| Formula | Case | Functional | Remark | Mean bond length of oxygen with 3 cation neighbours on the positively polarised face [Å] | ⟨q_Bader⟩ of O_3c at the positive polar surface [e] |
|---|---|---|---|---|---|
| a free-standing (011) film of 8 cation layers cut from polar orthorhombic (Pca21) Hf0.5Zr0.5O2 | polar axis c, Hf and Zr in alternate planes, in-plane lattice relaxed, with areas as cut, bare, faces named by its polarization as cut | r2SCAN+rVV10 | not checked against measurements; the film left that phase as it relaxed, and what it became depends on the search | 2.13 | -1.31 |